Calculated properties

hexagonal Ba₃MgTiWO₉ [#186]; MPB, on r2SCAN with the gap of HSE06; minimum center-to-center spacing of two waveguides at a wavelength of 450 nm: 729 nm
monoclinic bismuth niobate [#13]; MPB, on r2SCAN with the gap of HSE06; minimum center-to-center spacing of two waveguides at a wavelength of 450 nm: 458 nm
trigonal Ba₅Nb₄O₁₅ [#164]; MPB, on r2SCAN with the gap of HSE06; minimum center-to-center spacing of two waveguides at a wavelength of 450 nm: 657 nm